First-principles data

Crystal & Symmetry & System & Functional & Remark & Result \\
\hline
gas-phase reaction LiCp + H2O → Li(OH) + CpH & - & - & ωB97M-V//PBE0-D3(BJ) & not checked against measurements; the saddle lies below the separated products; the barrier from the reactants' complex may be much higher & ΔH‡ (298 K), one step, relative to separated reactants 41.7 kJ/mol; one-step Gibbs free energy barrier at 298 K and 1 bar relative to the separated reactants 76 kJ/mol; one-step Gibbs free energy barrier at 500 K and 1 bar relative to the separated reactants 100 kJ/mol; one-step Gibbs free energy barrier at 700 K and 1 bar relative to the separated reactants 123 kJ/mol \\
Pd adatom on a freestanding 2H-WSe₂ monolayer & - & - & rev-vdW-DF2 & not checked against measurements & binding energy of the free neutral atom to the sheet (positive if bound) 1.97 eV \\
non-crystalline InGaZnO₄ & - & O atom (bonded to 2 In, 1 Ga and 1 Zn; 2.98 Å from the defect) at an O vacancy holding one H (charge +1; as H on metal; the missing O was bonded to 2 Ga and 1 Zn; nearest metals Ga at 1.8 Å, Zn at 1.8 Å, Ga at 2.9 Å, Zn at 3.8 Å and Ga at 3.9 Å) & LAK on r²SCAN geometries & such values missed their lab check; a learned potential made the glass & ¹⁷O NMR quadrupolar coupling parameter C_Q 3.10 MHz \\
Cl on O's site in amorphous In-Zn oxide (In:Zn = 2:1) & - & at an O site originally bonded to In at 2.11 Å, In at 2.14 Å, In at 2.16 Å, Zn at 2.39 Å, Fermi level at the conduction band minimum, against ½Cl2 and ½O2 & HISS & a learned potential made the glass; not checked against measurements; one site in one model & energy required to form the defect in charge state +1 1.58 eV \\
In-doped 4H-SiC (P6₃mc, 3.0×10²¹ cm⁻³, 6.25% of C sites substituted) & - & ordered neutral h-site dopants, 4 Si neighbors, undoped-host lattice (r2SCAN), site sym. 3m, w/o SOC & r²SCAN & not checked against measurements; another form is close in energy, and other methods may prefer it & band velocity relative to the undoped band's (corrected for the array's band folding, valence band, at the level that one hole per dopant would reach) 0.74; spectral weight kept by the valence band after unfolding, at the nominal EF for one hole per dopant 64 %; share of the band on In (valence band, at the level that one hole per dopant would reach) 0.3 %; share of the band on the replaced atom before doping (valence band, at the level that one hole per dopant would reach) 4.6 % \\
Al at an Ru site in a-Ru₅₀Zr₅₀ & - & unweighted average over sites & PBEsol on r²SCAN geometries & not checked against measurements; a learned potential made the glass; some hops differ from the host atom's; sites were chosen for an easy hop of the host's atom & dopant–vacancy pair binding energy, adjacent Ru vacancy, positive if attractive -0.23 eV \\
gallium monoarsenide (GaAs) & - & Wᵢ, charge 0, atom: Ga with 4 As at 2.41 to 2.50 Å and 1 W at 2.56 Å, 2.6 Å from the defect & HSE06 ΔSCF on r²SCAN geometries & such values missed their lab check, which had only other elements; one k-point can split like atoms by about 0.3 eV & Ga 2p core-level shift relative to the perfect crystal -0.19 eV \\
amorphous TiO₂ with 4.1 OH per 100 Å² of surface & - & H2 adsorbed on a full inhibitor layer of butylphosphonic acid (bound by BuPO3H2 + OH* → PC4H10O3* + H2O; 3.4 per nm²), lateral cell area: 1.46 nm² & transition-state theory on r²SCAN+rVV10 & this method missed its lab check on layers' densities and losses; one patch of a glass that a learned potential made & kB T² d ln k_des/dT for molecular desorption at 250 °C 0.00 eV; log10 A (s⁻¹), molecular desorption, 250 °C 12.1; lg(k_des/s⁻¹), molecular desorption, T = 150 °C 12.1; lg(k_des/s⁻¹), molecular desorption, T = 250 °C 12.1; lg(k_des/s⁻¹), molecular desorption, T = 350 °C 12.1; lg(k_des/s⁻¹), molecular desorption, T = 450 °C 12.1 \\
the reaction Al(CH3CH(CH2)CH3)3I* → Al(CH3CH(CH2)CH3)3* + I* on Al-terminated γ-TiAl(110) & - & - & rev-vdW-DF2 & this method missed its lab check & barrier height from the adsorbed reactant to the transition state 0.25 eV \\
B2 YIn & Pm-3m & r2SCAN structure & PBEsol + Boltzmann transport with a constant mean free path & the same calculation in r2SCAN missed its lab check & Hall carrier concentration nH at 295 K (from the magnitude of the mean RH) 1.04 ×10²² cm⁻³; Hall mobility μH at 295 K per nanometer of mean free path 2.79 cm²/(V s) \\
reactant complex of the gas-phase oxidative addition Rh(Me-amd)(CO) + H2O → RhH(Me-amd)(OH)(CO) & - & singlet; Me-amd: N,N'-dimethylacetamidinate & r²SCAN-D4//ωB97X-D3(BJ) & not checked against measurements & relative enthalpy at 298 K (vs. separated reactants) -88.8 kJ/mol \\
quartz (silicon(IV) oxide) & No. 154 & Sn_Si–N_O complex, charge -1, atom: Sn with 1 N at 1.90 Å and 3 O at 1.95 to 1.97 Å, part of the defect & r²SCAN ΔSCF & such values missed their lab check, which had only other elements & ΔEB(Sn 3d) relative to Sn_Si (q = 0) -2.13 eV; initial-state term of ΔEB(Sn 3d) (reference: Sn on the Si site, defect charge 0) -1.94 eV; final-state component of the Sn 3d CLS (vs. Sn_Si with q = 0) -0.19 eV \\